Calculated properties

When the reaction Si-H* + SiCl4 → Si-SiCl3* + HCl (ligand exchange on a hydrogen-ended surface) on Si(111) with all top-layer Si atoms singly H-terminated (1.15 nm² cell) is calculated with transition-state theory on r2SCAN+rVV10 (remark: not checked against measurements), the log10 of the rate constant of crossing the barrier in s⁻¹ (from the adsorbed state, 300 °C) is -10.1 and the log10 of the rate constant of crossing the barrier in s⁻¹ (from the adsorbed state, 400 °C) is -6.7.

When a surface Ta atom (bonded to 10 Ta, and to O of the adsorbate; level with the adsorbate-free surface's top heavy atom; one of 3 alike) beside the adsorbed product of the step Ru(dmbd)(CO)3 → Ru(dmbd)(CO)2* + CO* (dmbd = 2,3-dimethylbutadiene) on adsorbate-free Ta (110) facet (coverage 0.81 per nm²) is calculated with PBEsol ΔSCF on r2SCAN+rVV10 geometries (remark: its lab check passed, but had no case like this; the product may have lower forms), the core-level Ta 4f7/2 binding energy (from the Fermi level, calibrated to one measured line) is 22.14 eV and the core-level Ta 4f7/2 binding-energy shift (relative to the substrate's own line) is 0.58 eV.

When a C atom (in C2F3O2; bonded to 2 O and C) of the adsorbed product of the step OH* + CF3COOH → O2CCF3* + H2O on amorphous SiO2 bearing 4.1 OH groups per square nanometer (coverage 0.69 per nm²) is calculated with r2SCAN ΔSCF on r2SCAN+rVV10 geometries (remark: not checked against measurements; one small patch, and a learned potential made the glass; the surface is metastable, as it has a lower form; the product may have lower forms), the initial-state part of the C 1s shift (relative to C bonded to 2 O and C in gaseous CF3COOH) is 0.61 eV.

When a vdW stack of 4 MoSe2 layers in AbA-BaB-AcA-CaC registry (sites lettered from the bottom, anions in capitals) is calculated with rev-vdW-DF2 (remark: not checked against measurements), the spacing between the facing atomic planes of layers 1 and 2 (from the bottom) is 3.163 Å, the spacing between the facing atomic planes of layers 2 and 3 (from the bottom) is 3.156 Å and the spacing between the facing atomic planes of layers 3 and 4 (from the bottom) is 3.162 Å.

We ran HSE06 on r2SCAN geometries on an O atom (bonded to 1 In, 1 Ga and 1 Zn; 2.50 Å from the defect) at an O vacancy holding two H (charge 0; as two H on metals; the missing O was bonded to 3 In; nearest metals In at 2.0 Å, In at 2.2 Å, In at 2.3 Å, Ga at 3.0 Å and Zn at 3.1 Å) in amorphous indium gallium zinc oxide with an atomic ratio of In:Ga:Zn = 4:2:3 (remark: such values missed their lab check; a learned potential made the glass) and found that its quadrupole coupling C_Q of ¹⁷O is 5.17 MHz.

We ran r²SCAN on C on O's site next to Lu on Hf's site in monoclinic HfO2 (space group P21/c) (charge 0, at a 3-fold site of O, C1 symmetry, local vibrational mode: the only one) (remark: its lab check passed, but had no case like this) and found that its harmonic wavenumber is 875 cm-1, its harmonic wavenumber (¹³C in place of ¹²C at the defect's C) is 851 cm-1 and its harmonic wavenumber (¹⁸O in place of ¹⁶O at an O 1.48 Å from the defect's C) is 866 cm-1.

When a tantalum-on-molybdenum substitution in 3R-MoS2 is calculated with DD-RSH-CAM + a hydrogenic model with r2SCAN's band mass (remark: spin-orbit coupling matters here, and is left out; less sure for a partly filled d or f shell; this method missed its lab check), the transition level above valence band (0/-1) is 0.08 eV and the transition level below conduction band (0/-1) is 1.30 eV.

We ran PBEsol on r2SCAN geometries on W solute in VN (space group P-6m2) (rich limits set by the pure elements or spontaneous vacancies, ignoring other compounds) (remark: the same calculation in r2SCAN missed its lab check) and found that its equilibrium activation energy of diffusion by V vacancies, from its most stable site (V-rich) is 7.92 eV and its equilibrium activation energy of diffusion by V vacancies, from its most stable site (N-rich) is 5.16 eV.

When the reaction Co(CO)* → Co* + CO* on Si-terminated CoSi2(111) precovered with 2.7 Co per nm² (1.12 nm² cell) is calculated with optB88-vdW//rev-vdW-DF2 (remark: the same calculation in rev-vdW-DF2 missed its lab check on clean surfaces' barriers; only an estimate, as no saddle converged), the activation barrier from the adsorbed reactant is 1.09 eV and the energy of the transition state less that on the clean surface, both relative to the gas is -0.29 eV.

We ran B3LYP-D4/C-PCM on the second transition state in the aqueous cleavage of the Si-Si bond of Si(SiH3)(PH2)(OH)-SiH3 (a cluster model of silicon with phosphorus) by water (3 further explicit waters, in pure water, associative path; at this point: Si-Si breaks and 2 H transfers) and found that its Si-Si distance (bond to the leaving group) is 3.390 Å and its magnitude of the imaginary frequency is 66 cm-1.

We ran r2SCAN+rVV10 on Be-substituted wurtzite ZnO (25% cation-site substitution) ((0001) film at +2% biaxial strain, one quasi-random Zn36Be12O48 cell) (remark: not checked against measurements) and found that its electromechanical coupling kt² is 10.9 %.

When interstitial O in non-crystalline In-Zn oxide of metal ratio In:Zn = 1:3 (at a site where it rests at charge 0 as a peroxide ion, with O bonded to Zn at 2.07 Å, In at 2.28 Å, In at 2.41 Å, and O bonded to Zn at 2.05 Å, Zn at 2.10 Å, In at 2.22 Å, Fermi level at the conduction band minimum, against ½O2) is calculated with HISS (remark: a learned potential made the glass; not checked against measurements, and a related check on crystals missed; one site in one model), the formation energy (charge -2) is -1.71 eV.